1. NiMnO2F2 in #65: rVV10 (remark: not the ground state; without LO-TO splitting) highest zone-center phonon frequency 631 cm-1
2. Rb2AgRhCl6 in #225: optB86b-vdW mean electron effective mass 0.41 m_e
3. BaCu2O2 in I41/amd, -3% biaxial strain in the (110) plane: hybrid DFT (HSE06) (remark: doubtful: two programs disagree under PBEsol) energy relative to the unstrained cell 10.61 meV/atom
4. NbCoGe in #62, under uniaxial strain of +1.5% in the [001] direction: DFT (r2SCAN) longest distance from Co to its first shell of neighbours 2.991 Å, mean transverse strain -0.471 %
5. HfPdCu in #107: SevenNet-l3i5 (machine-learned potential) elastic constant C44 43.85 GPa, Poisson's ratio (Hill average) 0.387
6. infinite-layer LaNiO2, at a pressure of 5 GPa: MACE-MPA-0 (machine-learned potential) volume 12.9 Å³/atom
7. PdCdIn4 in #123: vdW-DF3-opt2 formation energy -0.16 eV/atom
8. LiNbO3-type TiNiO3: DFT (PBEsol) (remark: not the ground state) calculated band gap 0.60 eV